DFT results

At the DFT-PBEsol level, Cu₃GaNi₃Ta (space group Pmmm) (uniaxial [100] strain of -1.6%) shows a lattice constant a of 3.619 Å, a lattice constant b of 3.846 Å, a lattice constant c of 6.891 Å, a density of 10.69 g/cm³, a mean distance to the nearest neighbour of 2.485 Å and a shortest distance from Ga to its first shell of neighbours of 2.477 Å. According to DFT-PBEsol, LiMn2O3 (space group C2/c) (remark: not the ground state) has a lattice constant a of 5.345 Å, a lattice constant b of 8.527 Å, a lattice constant c of 9.790 Å, a density of 4.929 g/cm³, a mean distance to the nearest neighbour of 1.989 Å and a β of the conventional cell of 95.43 °. At the DFT-PBEsol level, BiFeO₆PbSr (space group F4̄3m) (under an applied pressure of 4 GPa) shows a lattice constant a of 8.045 Å, a density of 8.363 g/cm³, a mean distance to the nearest neighbour of 2.078 Å and a mean distance from the Pb site to its 12 nearest neighbours of 2.849 Å. At the DFT (r2SCAN) level, N₂TiW (space group Pmm2) shows a lattice constant a of 2.790 Å, a lattice constant b of 2.863 Å, a lattice constant c of 4.949 Å, a density of 10.91 g/cm³ and a mean distance to the nearest neighbour of 2.149 Å. According to DFT-PBEsol, AuSSbSe (space group R3m) (under an applied pressure of 3 GPa) has a lattice constant a of 3.948 Å, a lattice constant c of 23.04 Å, a density of 6.883 g/cm³ and a mean distance to the nearest neighbour of 2.385 Å. According to DFT-PBEsol, SrMnCO2 (space group Pmmm) (+1% uniaxial strain along [100]) has a lattice constant a of 3.728 Å, a lattice constant b of 3.870 Å, a lattice constant c of 3.944 Å, a density of 5.445 g/cm³, a mean distance to the nearest neighbour of 2.064 Å and a shortest distance from O to its first shell of neighbours of 1.935 Å. According to DFT-PBE, AlCu₂GaO₄ (space group P2/m) (under an applied pressure of 5 GPa) has a lattice constant a of 5.058 Å, a lattice constant b of 2.911 Å, a lattice constant c of 5.957 Å, a density of 5.681 g/cm³, a mean distance to the nearest neighbour of 1.884 Å and a shortest distance from O to its first shell of neighbours of 1.860 Å. According to rev-vdW-DF2, WMoO6 (space group Amm2) (+1.5% biaxial strain in the (001) plane) has a lattice constant a of 3.820 Å, a lattice constant b of 3.835 Å, a lattice constant c of 14.06 Å, a density of 6.058 g/cm³, a mean distance to the nearest neighbour of 1.823 Å and a shortest distance from W to its first shell of neighbours of 1.712 Å. At the rev-vdW-DF2 level, 2H-tungsten ditelluride ((0001)-plane biaxial strain: +1.5%) shows a lattice constant a of 3.588 Å, a lattice constant c of 14.01 Å, a density of 9.334 g/cm³, a mean distance to the nearest neighbour of 2.746 Å, a shortest distance from Te to its first shell of neighbours of 2.746 Å and a longest distance from Te to its first shell of neighbours of 2.746 Å. As measured, unstrained WTe2 (orthorhombic, Pmn21) has a density of 9.51 g/cm³. At the DFT-PBEsol level, tetragonal rutile tin dioxide (uniaxial [001] strain of +1%) shows a lattice constant a of 4.756 Å, a lattice constant c of 3.249 Å, a density of 6.812 g/cm³, a mean distance to the nearest neighbour of 2.062 Å, a shortest distance from Sn to its first shell of neighbours of 2.062 Å and a longest distance from Sn to its first shell of neighbours of 2.081 Å. In experiments on unstrained SnO2 (rutile, P42/mnm), a = 4.738, c = 3.188 Å (299 K, X-ray diffraction). In experiments on unstrained SnO2 (tetragonal, P42/mnm), the density is 7 g/cm³. According to DFT-PBE, HfO₆RuSr₂ (space group C2/m) ((001)-plane biaxial strain: +1%) has a lattice constant a of 9.964 Å, a lattice constant b of 5.755 Å, a lattice constant c of 5.718 Å, a density of 6.884 g/cm³, a mean distance to the nearest neighbour of 2.129 Å and a shortest distance from Sr to its first shell of neighbours of 2.583 Å. At the DFT-PBE level, AuNa₂NbO₄ (space group P6̄m2) shows a lattice constant a of 3.635 Å, a lattice constant c of 10.81 Å, a density of 5.366 g/cm³ and a mean distance to the nearest neighbour of 2.072 Å. According to PBE+U, Y4Hf3MnO14 (space group R-3m) has a lattice constant a of 7.351 Å and a lattice constant c of 17.94 Å. According to DFT-PBEsol, Cu6Ir3Pt (space group P-6m2) (+1.2% biaxial strain in the (0001) plane) has a lattice constant a of 2.680 Å, a lattice constant c of 20.98 Å, a density of 14.68 g/cm³, a mean distance to the nearest neighbour of 2.561 Å, a shortest distance from Cu to its first shell of neighbours of 2.509 Å and a longest distance from Cu to its first shell of neighbours of 2.680 Å. According to DFT-PBE, CoMnNi₆ (space group P4/mmm) ((001)-plane biaxial strain: +1.5%) has a lattice constant a of 3.598 Å, a lattice constant c of 7.003 Å, a density of 8.536 g/cm³, a mean distance to the nearest neighbour of 2.495 Å, a shortest distance from Ni to its first shell of neighbours of 2.480 Å and a longest distance from Ni to its first shell of neighbours of 2.544 Å. According to DFT-PBEsol, LuNbO₈Si₂ (space group I4̄m2) ((001)-plane biaxial strain: +1.5%) has a lattice constant a of 6.691 Å, a lattice constant c of 5.878 Å, a density of 5.705 g/cm³, a mean distance to the nearest neighbour of 1.724 Å, a shortest distance from Lu to its first shell of neighbours of 2.193 Å and a longest distance from Lu to its first shell of neighbours of 2.311 Å.